Simulation summary

compound & space group & case & theory & result \\
\hline
monoclinic Ra₂SnTe₂S₂ & #11 & 119Sn Mössbauer spectroscopy & r²SCAN+rVV10 & Sn isomer shift relative to CaSnO₃ or SnO₂ 1.50 mm/s; electric quadrupole splitting at the tin nucleus 0.17 mm/s; zz component of the Sn electric-field-gradient tensor in its principal axis system -1.87 ×10²¹ V/m²; asymmetry parameter η of the Sn EFG tensor 0.68 \\
monoclinic RuRh₅B₄ & #12 & - & DFT (r2SCAN) & C46 0.2 GPa \\